According to MACE-MPA-0 (machine-learned potential), orthorhombic intermetallic Hf₃Al in Pmmn, No. 59 has a cell volume per atom of 20 A^3/atom.
At the r2SCAN level, orthorhombic AgCuAuInBi₂ in Pmm2, No. 25 ((1+1) SL) shows a cell volume per atom of 24 A^3/atom.
At the PBEsol level, monoclinic Y₆AsPTe₄ in P2/m, No. 10 ((1+1) SL) shows a cell volume per atom of 26 A^3/atom.
At the r2SCAN level, Cr2C in I4/mcm shows a cell volume per atom of 9 A^3/atom.
At the r2SCAN level, triclinic InAl₂GaAsPSb₂ in P1, No. 1 ((2+2) SL) shows a cell volume per atom of 26 A^3/atom.
At the PBEsol level, monoclinic intermetallic TaMoIr₄Co₂ in C2, No. 5 ((2+2) SL) shows a cell volume per atom of 14 A^3/atom.
According to EAM (force field), orthorhombic intermetallic FeNiPd₃Au in Pmmm, No. 47 ((1+1) SL) has a cell volume per atom of 14 A^3/atom.
At the HSE06 level, SrLaCo in Cmcm shows a cell volume per atom of 33 A^3/atom.
At the BLYP level, tetragonal Ca₂LuGeN in P4/mmm, No. 123 shows a cell volume per atom of 22 A^3/atom.
At the BLYP level, rhombohedral ordered Zn₀.₅Cd₀.₅Se in R3m, No. 160 ((1+1) SL) shows a cell volume per atom of 28 A^3/atom.
At the SevenNet-l3i5 (machine-learned potential) level, V2SnSb in Pmma (2 + 2 superlattice) shows a cell volume per atom of 20 A^3/atom.
At the MACE-MPA-0 (machine-learned potential) level, monoclinic RuBC in P2₁/m, No. 11 ((2+2) SL) shows a cell volume per atom of 9 A^3/atom.
At the r2SCAN level, tetragonal aluminum bismuth telluride Al₃BiTe₂ in I4/mmm, No. 139 shows a cell volume per atom of 25 A^3/atom.
At the MACE-MPA-0 (machine-learned potential) level, Cu2As2SeS in P21/c (2 + 2 superlattice) shows a cell volume per atom of 21 A^3/atom.
At the PBEsol level, orthorhombic intermetallic Y₂AuZn in Pmma, No. 51 shows a cell volume per atom of 22 A^3/atom.
According to PBEsol, tetragonal intermetallic TiCrMn in I4mm, No. 107 has a cell volume per atom of 12 A^3/atom.